In3GaSb2As2 in Amm2; optPBE-vdW; excess enthalpy over a mechanical mixture of Amm2 In3GaAs4 and Amm2 In3GaSb4 2.281 meV atom⁻¹